Computed values

LaPd2Ga3 (P6/mmm)
functional: the RPA on formation and cohesion (on r2SCAN's orbitals)
random-phase-approximation (RPA) formation energy: -0.806 eV/atom

AgCdAlTe3 (C2221)
functional: HSE
calculated lowest direct bandgap: 1.87 eV
calculated E_g (with SOC): 1.64 eV

RhHg4 (Im-3m)
functional: PBEsol+DMFT at 600 K with a fixed double counting
DMFT magnetic-ion character of the band-edge states (lesser of the two edge values, 0 if there is no gap or a broad band defines it): 0.00 %

ZrAgZn (P63/mmc)
functional: r²SCAN
E_f: -0.19 eV/atom